Computed values

A Zn atom (bonded to 4 O at 1.98 to 2.01 Å) in InGaZnO4 with an amorphous structure (pristine structure from quench run 2) was studied in r2SCAN (remark: such values missed their lab check; a learned potential made the glass), where its ⁶⁷Zn quadrupolar coupling constant C_Q equals 16.2 MHz and its η (EFG) equals 0.76.